Formula	System	Functional	Remark	Areal density of contacts from the film's O to the electrode's Ti [per nm²]	Shortest length of contacts from the film's O to the electrode's Ti [Å]	Mean length of contacts from the film's O to the electrode's Ti [Å]	Areal density of contacts from the film's Zr to the electrode's Ti [per nm²]	Shortest length of contacts from the film's Zr to the electrode's Ti [Å]	Mean length of contacts from the film's Zr to the electrode's Ti [Å]
short-circuited TiN(111)/Hf0.5Zr0.5O2(001)/TiN(111) capacitor with a polar Pca2_1 film and Ti-terminated electrodes	8 cation planes thick, ordered alloy, rock-salt TiN strained to fit the film, abrupt single-domain model, polarization counted from cubic fluorite, with 1/2 O removed and 1/2 N added for each outermost cation at its top interface, polarized toward the top interface, at the interface that the polarization points away from	r2SCAN+rVV10	not checked against measurements; the film became distorted at an interface	22.7	2.08	2.16	13.9	2.89	3.47